Ti substituting for Al at the Al3Sc(111)/N-terminated WC-type TaN(0001) coincidence interface, one solute atom per 0.87 nm², with TaN strained -1.6% and -1.6% to fit a 1:4 surface-cell match at 0° rotation; PBEsol (remark: the same calculation in r2SCAN missed its lab check; an idealized interface, with no sites tried inside the TaN; a lower, rearranged form isn't counted; the conductor would break within itself first; the fracture surfaces are metastable); solute-induced change in the work of separation per solute atom in the Rice-Wang model, solute on the TaN side after fracture (negative = embrittling): -2.35 eV
tetragonal (P42/nmc) phase of ZrO2 doped with Tm on 6.25% of cation sites, with 1.56% of the O sites vacant for charge compensation, zero external stress, random alloy modelled by one Zr30Tm2O63 SQS; r2SCAN+rVV10; crystallographic density: 6.299 g/cm3; effective polar phonon frequency: 227 cm-1
h-BN, complex formed by H at an interstitial site and a substitutional O impurity at the N site, at the measured lattice, charge 0, Cs symmetry, local vibrational mode: the only one, mainly a stretch of B-H; PBEsol; harmonic vibrational frequency: 2535 cm-1
single Cl atom inserted into amorphous Ir45Ta55, one cell, peak of the easiest percolating path (highest saddle), atoms nearby Ir 2.27 Å, Ta 2.31, 2.34, 2.40, 2.49, 2.90 Å, bare DFT energy without ZPE; RPBE on rescaled r2SCAN geometries (remark: not checked against measurements; a site's energy may be too low, if the glass itself settled; a most stable site has a host atom moved to another place, and a lower one may have been missed; for H in metallic glasses such barriers are mostly above the measured ones; a learned potential made the glass); activation energy of the diffusion coefficient: 2.51 eV